DFT results

A surface Co atom (bonded to H and 9 Co, and to Si of the adsorbate; 0.1 Å above the adsorbate-free surface's top heavy atom; one of 6 alike) beside intact adsorbed trisilylamine on bare (0001)-oriented cobalt surface (coverage 1.19 per nm²) was studied in r2SCAN on r2SCAN+rVV10 geometries (remark: at best metastable, as a reacted form is lower), where its Bader charge on Co in the ground state equals -0.08 e, its Bader charge of Co with the core hole (hole charge included) equals -0.14 e, its site-resolved Co spin moment in the electronic ground state equals 1.46 μB and its μ_spin(Co) with the core hole equals 0.34 μB.